Simulation summary

crystal, symmetry, case, functional, remark, result, experiment
NiCu2Sn4, C2/m, -, LDA, doubtful: it includes the strain energy of another functional's geometry, formation energy from the elements -0.12 eV per atom, -
HfIr2In, I4/mmm, -, LDA, -, volume 16.3 Å³ per atom, -
Y3Ag2Ga, #123, -, HSE12s, -, density of states N(E) averaged over approximately EF ± 0.2 eV 0.498 states/eV per atom; GH 35.29 GPa; Young's modulus (Voigt–Reuss–Hill average) 89.85 GPa; second-order elastic constant C11 101.0 GPa; second-order elastic constant C12 46.69 GPa; second-order elastic constant C13 48.31 GPa, -
gamma-Si3N4, #227, "+4.5% uniaxial strain along [111], other dimensions held", HSE, -, theoretical smallest direct gap 4.330 eV, "unstrained Si3N4 (c (cubic), Fd-3m): band gap = 4.8 eV"